DFT results

According to PBE, MgMn2S4 (space group Fd-3m) has a N(E) within ~0.4 eV of EF of 0.597 states/eV per atom, a spin polarisation near the Fermi level of -78.03 % and a maximum local spin moment of 1.979 Bohr magnetons. According to r²SCAN, Sn2Se3Te (space group P3m1) (remark: doubtful: it includes the strain energy of another functional's geometry) has a formation energy per atom of -0.10 eV/atom. According to PBE, ScHf3 (space group P63/mmc) (+0.8% uniaxial strain along [0001]) has a calculated VBM–CBM gap of 0.00 eV. According to LDA, PtIn2 (space group Fm-3m) (at 3 GPa) has a N(E) within ~0.2 eV of EF of 0.372 states/eV per atom and a Fermi velocity averaged over the Fermi surface of 11.53 10⁵ m/s.